First-principles data

AuSn2Bi (R-3m) by PET-OMat-S (machine-learned potential) -> bulk modulus 55 GPa
gamma-gallium selenide, lithium-on-selenium substitution (Li(Se)) (site 2 of 2), 1 out of 14 by r2SCAN+D3(BJ) -> net spin moment of the cell 1 μB, largest spin moment on one atom 0.087 μB